Computed values

hydroxylated monoclinic HfO₂ (1̄11) with terminal and bridging OH densities of 2.3 and 2.3 nm⁻² respectively, reaction O-H* + O-GaMe2* → (O)2GaMe* + CH4 (later ligand exchange; following O-H* + GaMe3 → O-GaMe2* + CH4; the grafted Ga is bonded to one O and one OH of the surface), in-plane supercell area of 1.31 nm²; HSE06-D3(BJ)//r2SCAN+rVV10; energy of the slab's lowest unoccupied state relative to the vacuum level after reaction and removal of any gas-phase product -1.61 eV
Si(100)(2×1) with two H atoms per dimer (one on each Si), etch step (*Si)2(*SiH)Si• + HCl(g) → (*Si)2(*SiH)SiCl + H(g) (the dangling bond taking Cl from HCl), simulation cell of 1.18 nm²; HSE06-D3(BJ)//r2SCAN+rVV10 (remark: its k-points omit Γ, so the gap may be too wide); slab LUMO energy vs. vacuum after reaction, with any gas-phase product removed -3.61 eV
otherwise H-covered 4H-SiC(11-20), reaction F* + H* → HF(g) (recombinative desorption) at two bonded surface atoms (Si-F and C-H), 1.07 nm² cell; r2SCAN+rVV10 (remark: its k-points omit Γ, so the gap may be too wide); energy of the slab's lowest unoccupied state relative to the vacuum level after reaction and removal of any gas-phase product -3.04 eV
Ge(100)(2×1) with two Br atoms per dimer (one on each Ge), etch step (*Ge)2(*GeBr)GeBr + HF(g) → (*Ge)2(*GeBr)GeF + HBr(g) (HF replacing Br), simulation cell of 1.28 nm²; r2SCAN+rVV10 (remark: its k-points omit Γ, so the gap may be too wide); slab LUMO energy vs. vacuum after reaction, with any gas-phase product removed -4.87 eV
α-cristobalite SiO₂(101) surface with 4.9 single silanol groups/nm², reaction La-O-H* + InMe3 → La-O-InMe2* + CH4 (next cycle's ligand exchange; following O-H* + LaCp3 → O-La(C5H5)2* + CpH and then O-La(C5H5)2* + H2O → O-La(C5H5)(OH)* + CpH and then O-La(C5H5)(OH)* + H2O → O-La(OH)2* + CpH; the grafted La is bonded to two O and two OH of the surface), in-plane supercell area of 1.63 nm²; HSE06-D3(BJ)//r2SCAN+rVV10 (remark: the reference surface relaxed to a lower form; the starting fragment isn't quite the equation's); energy of the slab's lowest unoccupied state relative to the vacuum level after reaction and removal of any gas-phase product -1.32 eV
(2×1)-reconstructed Si₀.₅Ge₀.₅(100) surface with each dimer atom terminated by one hydrogen atom, etch step (*Ge)(*Si)Ge(OH)2 + H2O(g) + H2O(g) → (*Ge)Ge(OH)3 + *SiH + H2O(g) (H2O breaking the Ge-Si back bond, with a second H2O as the proton's relay; once the site has reacted with 1 H2O), Ge with initial-state bonds to O at 1.79 and 1.80 Å, to Si at 2.40 Å and to Ge at 2.44 Å, 2.40 Å bond cleaving, in a 1.22 nm² cell; HSE06-D3(BJ)//r2SCAN+rVV10 (remark: its k-points omit Γ, so the gap may be too wide; one random arrangement of the alloy); slab LUMO energy vs. vacuum after reaction, with any gas-phase product removed -3.27 eV